Calculated properties

## Pd epilayer grown at 0.1 monolayers/s on a −2%-strained Pd(100) substrate held at 450 K
DFT (PBE) results
adatom diffusion barrier on a flat terrace: 0.703 eV